Ti5Nb (space group #189) / HSE06 (remark: doubtful: it includes the strain energy of another functional's geometry) / enthalpy of formation 0.07 eV per atom
PbZn3O4 (space group #115) / PBEsol / enthalpy of formation -1.29 eV per atom
InGa3NAs3 (space group #8) / r2SCAN / enthalpy of formation -0.23 eV per atom
MgSc3C (space group Pm-3m) / LAK / enthalpy of formation -0.39 eV per atom
V5RuSi2 (space group #115) / r2SCAN / enthalpy of formation -0.63 eV per atom
MgZn5Se4Te2 (space group #156) / PBEsol / enthalpy of formation -0.64 eV per atom
CaLiAl (space group #189) / PET-OMat-S (machine-learned potential) (remark: doubtful: it relaxed to a cell whose proportions differ from the given one's by over 8%) / enthalpy of formation -0.06 eV per atom
Ga5N4As (space group #44) / LDA (remark: doubtful: it includes the strain energy of another functional's geometry) / enthalpy of formation -0.64 eV per atom
SrPbV2O8 (space group #147) / r2SCAN / enthalpy of formation -2.32 eV per atom
Ru5Pt3 (space group #38) / HSE06 / enthalpy of formation 0.11 eV per atom
MoAu5 (space group Cmmm) / PBEsol (remark: not the ground state) / enthalpy of formation 0.25 eV per atom
LaAgAlSi2 (space group #107) / rVV10 / enthalpy of formation -0.29 eV per atom
Rb2Ag2ThO4 (space group #12) / MACE-MPA-0 (machine-learned potential) / enthalpy of formation -1.82 eV per atom
Hg3Mg3ZnSe7 (space group R3) / PET-OMat-S (machine-learned potential) / enthalpy of formation -0.71 eV per atom
LaIn2HgSi (space group I4mm) / r2SCAN+SOC / enthalpy of formation -0.35 eV per atom
Ti2Ru3Bi2 (space group #160) / LDA (remark: doubtful: it includes the strain energy of another functional's geometry) / enthalpy of formation -0.23 eV per atom